Calculated properties

When MgZr3 (R-3m, no. 166) is calculated with r²SCAN, the mean density of states in a window of roughly ±0.2 eV centred on EF is 1.063 states/eV per atom and the mean magnitude of the group velocity on the Fermi surface is 3.646 10⁵ m/s. When an Au2Sn3(10-11) slab (R-3c, no. 167) (11.7 Å film) is calculated with PBEsol, the mean density of states in a window of roughly ±0.2 eV centred on EF is 0.461 states/eV per atom.